DFT results

Crystal	System	Functional	Remark	Energy change on moving the solute from a substitutional site in bulk Ir to the most stable segregation site [eV]
Ge-doped Σ3 (112)[11̄0] symmetric tilt grain boundary of fcc Ir	one impurity atom per 0.72 nm²	RPBE	the same calculation in r2SCAN missed its lab check	-0.56
silicon segregated at the Ir(111)∥N-terminated wz-AlN(0001̄) coincidence interface	1 solute per 0.77 nm², 4:3 surface unit cell match, twist angle 30°, AlN strain 1% and 1%	GGA-PBEsol	not checked against measurements; an idealized interface, with no sites tried inside the AlN	-1.19